Simulation summary

neutral S atom interacting with a neutral Hg atom in vacuum, most stable electronic state found, E = 0 for the dissociated atoms
functional: scalar-relativistic MP2
remark: not checked against measurements
interatomic potential at 1.1 Å: 88.53 eV
interatomic potential at 1.2 Å: 56.57 eV
interatomic potential at 1.3 Å: 36.17 eV
interatomic potential at 1.4 Å: 22.85 eV
interatomic potential at 1.5 Å: 14.09 eV
interatomic potential at 1.6 Å: 8.352 eV

neutral Sc atom interacting with a neutral Fe atom in vacuum, most stable electronic state found, E = 0 for the dissociated atoms
functional: scalar-relativistic Hartree-Fock
remark: not checked against measurements
interatomic potential at 0.5 Å: 1029.5 eV
interatomic potential at 0.6 Å: 536.3 eV
interatomic potential at 0.7 Å: 288.7 eV
interatomic potential at 0.8 Å: 164.0 eV
interatomic potential at 0.9 Å: 98.47 eV
interatomic potential at 1 Å: 61.82 eV

neutral La atom interacting with a neutral Au atom in vacuum, most stable electronic state found, E = 0 for the dissociated atoms
functional: scalar-relativistic LDA
remark: not checked against measurements
interatomic potential at 0.9 Å: 545.1 eV
interatomic potential at 1 Å: 336.3 eV
interatomic potential at 1.1 Å: 208.4 eV
interatomic potential at 1.2 Å: 130.2 eV
interatomic potential at 1.3 Å: 81.70 eV
interatomic potential at 1.4 Å: 51.13 eV

an isolated pair of neutral Nb and Xe atoms, lowest electronic state found, relative to the separate atoms
functional: scalar-relativistic r2SCAN
remark: not checked against measurements
interatomic potential at 1.4 Å: 62.47 eV
interatomic potential at 1.5 Å: 43.11 eV
interatomic potential at 1.6 Å: 29.72 eV
interatomic potential at 1.8 Å: 13.98 eV
interatomic potential at 2 Å: 6.312 eV
interatomic potential at 2.2 Å: 2.631 eV

an isolated pair of neutral Sn and W atoms, lowest electronic state found, relative to the separate atoms
functional: scalar-relativistic ωB97M-V
remark: not checked against measurements
interatomic potential at 0.4 Å: 8156.8 eV
interatomic potential at 0.45 Å: 5627.6 eV
interatomic potential at 0.5 Å: 4002.6 eV
interatomic potential at 0.6 Å: 2179.6 eV
interatomic potential at 0.7 Å: 1247.9 eV
interatomic potential at 0.8 Å: 733.0 eV

neutral Li atom interacting with a neutral V atom in vacuum, most stable electronic state found, E = 0 for the dissociated atoms
functional: scalar-relativistic MP2
remark: not checked against measurements
interatomic potential at 0.3 Å: 694.1 eV
interatomic potential at 0.35 Å: 475.0 eV
interatomic potential at 0.4 Å: 335.6 eV
interatomic potential at 0.45 Å: 244.6 eV
interatomic potential at 0.5 Å: 183.5 eV
interatomic potential at 0.6 Å: 110.4 eV

an isolated pair of neutral F and As atoms, lowest electronic state found, relative to the separate atoms
functional: scalar-relativistic r2SCAN
remark: not checked against measurements
interatomic potential at 0.45 Å: 816.9 eV
interatomic potential at 0.5 Å: 599.4 eV
interatomic potential at 0.6 Å: 343.4 eV
interatomic potential at 0.7 Å: 207.3 eV
interatomic potential at 0.8 Å: 122.1 eV
interatomic potential at 0.9 Å: 69.15 eV

an isolated pair of neutral B and Ge atoms, lowest electronic state found, relative to the separate atoms
functional: scalar-relativistic PBE0
remark: not checked against measurements
interatomic potential at 0.8 Å: 70.60 eV
interatomic potential at 0.9 Å: 45.07 eV
interatomic potential at 1 Å: 29.04 eV
interatomic potential at 1.1 Å: 18.50 eV
interatomic potential at 1.2 Å: 11.11 eV
interatomic potential at 1.3 Å: 5.930 eV

neutral B atom interacting with a neutral Nb atom in vacuum, most stable electronic state found, E = 0 for the dissociated atoms
functional: scalar-relativistic CCSD(T)
remark: not checked against measurements
interatomic potential at 0.125 Å: 9543.7 eV
interatomic potential at 0.15 Å: 6890.9 eV
interatomic potential at 0.2 Å: 4022.6 eV
interatomic potential at 0.25 Å: 2613.8 eV
interatomic potential at 0.3 Å: 1768.6 eV
interatomic potential at 0.35 Å: 1216.5 eV

neutral Co atom interacting with a neutral Y atom in vacuum, most stable electronic state found, E = 0 for the dissociated atoms
functional: scalar-relativistic PBE0
remark: not checked against measurements
interatomic potential at 2 Å: -1.170 eV

neutral B atom interacting with a neutral C atom in vacuum, most stable electronic state found, E = 0 for the dissociated atoms
functional: scalar-relativistic PBE0
remark: not checked against measurements
interatomic potential at 1.2 Å: -2.928 eV

neutral Fe atom interacting with a neutral Tc atom in vacuum, most stable electronic state found, E = 0 for the dissociated atoms
functional: scalar-relativistic CCSD(T)
remark: not checked against measurements; less sure, as one determinant describes the pair poorly
interatomic potential at 1.5 Å: 5.023 eV
interatomic potential at 1.8 Å: 0.159 eV
interatomic potential at 2 Å: -0.673 eV

neutral Ru atom interacting with a neutral Sn atom in vacuum, most stable electronic state found, E = 0 for the dissociated atoms
functional: scalar-relativistic LDA
remark: not checked against measurements
interatomic potential at 0.35 Å: 8538.0 eV
interatomic potential at 0.4 Å: 5862.8 eV
interatomic potential at 0.45 Å: 4211.4 eV
interatomic potential at 0.5 Å: 3126.1 eV
interatomic potential at 0.6 Å: 1785.4 eV
interatomic potential at 0.7 Å: 1019.5 eV

neutral Cu atom interacting with a neutral Rh atom in vacuum, most stable electronic state found, E = 0 for the dissociated atoms
functional: scalar-relativistic r2SCAN
remark: not checked against measurements
interatomic potential at 0.3 Å: 8265.8 eV
interatomic potential at 0.35 Å: 5551.8 eV
interatomic potential at 0.4 Å: 3844.0 eV
interatomic potential at 0.45 Å: 2754.8 eV
interatomic potential at 0.5 Å: 2019.6 eV
interatomic potential at 0.6 Å: 1052.5 eV

neutral Cl atom interacting with a neutral Ca atom in vacuum, most stable electronic state found, E = 0 for the dissociated atoms
functional: scalar-relativistic MP2
remark: not checked against measurements; less sure, as one determinant describes the pair poorly
interatomic potential at 0.5 Å: 793.2 eV

an isolated pair of neutral Xe and Cs atoms, lowest electronic state found, relative to the separate atoms
functional: scalar-relativistic Hartree-Fock
remark: not checked against measurements
interatomic potential at 1.4 Å: 100.2 eV
interatomic potential at 1.5 Å: 75.20 eV
interatomic potential at 1.6 Å: 57.36 eV
interatomic potential at 1.8 Å: 33.37 eV
interatomic potential at 2 Å: 19.26 eV
interatomic potential at 2.2 Å: 11.20 eV